ZrSeTe (space group P-6m2), -1% uniaxial strain along [11-20] / PBE+D3(BJ) / energy relative to the unstrained structure: 0.343 meV/atom / uniaxial stress (tension positive): -0.250 GPa
TiNb (space group Cmmm), +3% biaxial strain in the (010) plane / SCAN / D(E) averaged from about 0.2 eV below to about 0.2 eV above E_F: 1.748 states/eV per atom / mean Fermi speed: 3.504 10⁵ m/s